First-principles data

dissociative ionization of gaseous CClBrI2 into CClBrI + I⁺ + 2 e⁻ by electron impact / r²SCAN-D4//ωB97X-D3(BJ) / thermochemical threshold at 0 K: 11.78 eV
bare Mo(110) surface, MoO2Cl2 adsorbed on a full inhibitor layer of chlorotrimethylsilane (bound by SiMe3Cl → SiC3H9* + Cl*; 2.0 per nm²), lateral cell area: 1.54 nm² / rev-vdW-DF2//r²SCAN+rVV10 (remark: not checked against measurements; the inhibitors move aside, over an unknown barrier) / molecular E_ads, negative for exothermic adsorption: -3.67 eV
gas-phase dissociative ionization e⁻ + SiH3(OEt) → SiH3 + OEt⁺ (rearranged) + 2 e⁻ / PBE0-D3(BJ)//ωB97X-D3(BJ) (remark: not checked against measurements) / thermochemical threshold at 0 K: 10.79 eV
bilayer of a-Al2O3 on top of a-In3GaZn2O8, O atom (bonded to 1 H at 1.01 Å, 1 Zn at 2.02 Å and 2 In at 2.12 to 2.41 Å; bonded to the added H; 6.6 Å into the amorphous In3GaZn2O8 from the interface) at Sn on In's site with added H (charge +2; 7.1 Å into the amorphous In3GaZn2O8 from the interface) in a stack / PBEsol ΔSCF on HSE06 geometries (remark: atoms' shifts narrowly missed their lab check; one small model of the interface) / EB − ⟨EB⟩ for O 1s (average taken inside the amorphous In3GaZn2O8 without the defect): 1.72 eV / O 1s ΔBE (initial-state part, ref. mean BE inside a-In3GaZn2O8 without the defect): 1.19 eV / core-hole relaxation contribution to the O 1s chemical shift vs. the defect-free a-In3GaZn2O8 interior average: 0.53 eV
SiH2Cl2 adsorbed on the clean α-Al2O3(0001) surface, molecular adsorbate, areal density 0.73 nm⁻² / r²SCAN+rVV10 (remark: at best metastable, as a reacted form is lower in r2SCAN+rVV10) / net Bader charge of the adsorbate: -0.01 e / vacuum-level change caused by the adsorbate: -0.49 eV
SiH2(NMe2)2 adsorbed on Ru(0001), with a quarter layer of O in hcp hollows (2×2), molecular adsorbate, areal density 0.99 nm⁻² / rev-vdW-DF2 (remark: not checked against measurements; at best metastable, as a reacted form is lower in r2SCAN+rVV10; a bond of the surface opens) / ΔE_ads (negative means binding): -2.47 eV
Pt5Bi8I3 (C2/m), r2SCAN structure, axes b < c < a / HSE06 + Boltzmann transport with a constant mean free path (remark: not checked against measurements; without dispersion, so weakly bound layers or chains may lie too far apart) / transverse orbital magnetoresistance Δρ/ρ at Bλ = 100 T nm (averaged over three axes): 2.1 % / transverse orbital magnetoresistance Δρ/ρ at Bλ = 1000 T nm (averaged over three axes): 71 % / longitudinal orbital MR (three-axis average, field × mean free path = 100 T nm): 1.3 % / longitudinal orbital MR (three-axis average, field × mean free path = 1000 T nm): 29 %
adjacent Mo and Se vacancies in a freestanding 2H-MoSe2 monolayer / r²SCAN+rVV10 (remark: not checked against measurements) / formation energy when neutral (from bcc Mo and solid Se): 7.01 eV / neutral defect formation energy (Mo-rich): 5.99 eV / neutral defect formation energy (Se-rich): 4.97 eV
a free-standing (001) film of 6 cation layers cut from anatase (I41/amd) TiO2, 2×2 cell, with 1 NH3 taken up on each face per 57 Å² cell / r²SCAN+rVV10 (remark: not checked against measurements) / surface relaxation of the metal-layer spacing d_1,2 compared with the bulk crystal (first layer outermost, mean of both surfaces): -0.5 % / surface relaxation of the metal-layer spacing d_2,3 compared with the bulk crystal (first layer outermost, mean of both surfaces): 0.1 % / surface relaxation of the metal-layer spacing d_3,4 compared with the bulk crystal (first layer outermost, mean of both surfaces): 0.1 %
cubic BAs (F-43m), interstitial H next to interstitial H, in its lowest form at each charge / HSE06 (remark: not checked against measurements) / ΔEf (q = 0) at a hydrostatic volume change ΔV/V0 = -1.5%: 158 meV / ΔEf (q = 0) at a hydrostatic volume change ΔV/V0 = +1.5%: -154 meV / ΔEf at -2% biaxial strain in the (001) plane, lowest-energy defect orientation, q = 0: 317 meV / ΔEf at +2% biaxial strain in the (001) plane, lowest-energy defect orientation, q = 0: -317 meV / change in defect formation energy at -1% strain under uniaxial stress along [110] for charge state 0, most favorable orientation: 42 meV / change in defect formation energy at +1% strain under uniaxial stress along [110] for charge state 0, most favorable orientation: -115 meV
(0001) surface of β-Si3N4 with NH2 and NH coverages of 6.0 and 6.0 nm⁻², N atom (in C6H23HfN6Ti; bonded to 2 H, Hf and Ti) of the adsorbed product of the step Hf-N-H* + Ti(NMe2)4 → Hf-N-Ti(NMe2)3* + HNMe2 (earlier: HfCl4 binds at N-H and loses Cl as HCl, then NH3 replaces the grafted group's Cl with NH2, releasing HCl (three times)), adsorption density 0.67 nm⁻² / PBEsol ΔSCF on r²SCAN+rVV10 geometries (remark: not checked against measurements; the product may have lower forms) / N 1s binding energy shift relative to N bonded to 3 H in gas-phase NH3: -4.40 eV
reaction Cu(CH3C(O)CHC(CH2)O)(acac)* → Cu(acac)* + CH3C(O)CHC(CH2)O* on Al-terminated θ-CuAl2(001), acac: acetylacetonate / harmonic transition-state theory on rev-vdW-DF2 (remark: this method missed its lab check on barriers; the surface itself rearranges) / log10 of the reverse reaction rate per site in s⁻¹ at unit coverages and 300 °C: 1.1
reactant complex of the gas-phase abstraction Al(CH3CH(CH3)O)(CH3)2 + OH → Al(CH3CH(CH2)O)(CH3)2 + H2O, S = 1/2 / r²SCAN-D4//ωB97X-D3(BJ) (remark: not checked against measurements) / relative enthalpy at 298 K (vs. separated reactants): -232.0 kJ mol⁻¹
dissociative attachment process e + AsF4 → F⁻ + AsF3 in the gas phase / PBE0-D3(BJ)//ωB97X-D3(BJ) (remark: not checked against measurements) / thermochemical threshold at 0 K: -1.72 eV
reaction CH* → C* + H* on Si/Ti-terminated C54-TiSi2(131) (axes a < b < c) / harmonic transition-state theory on optB88-vdW//rev-vdW-DF2 (remark: the same calculation in rev-vdW-DF2 missed its lab check on barriers) / log10(kf/s⁻¹) at 200 °C: -2.8 / log10(kf/s⁻¹) at 300 °C: 0.0 / log10(kf/s⁻¹) at 400 °C: 1.9
bixbyite In2O3 (Ia-3), complex of an O vacancy defect and Mg incorporated on the In sublattice (Vac_O–Mg_In), charge +1, on the In site with 6 O at 2.13 to 2.23 Å, atom: In with 5 O at 2.09 to 2.15 Å, 2.4 Å from the defect / PBEsol ΔSCF on r²SCAN geometries (remark: such values missed their lab check, which had only other elements) / ΔEB(In 3d) relative to the same site in the perfect lattice: 0.79 eV / ΔEB(In 3d) relative to the perfect-crystal In site average: 0.75 eV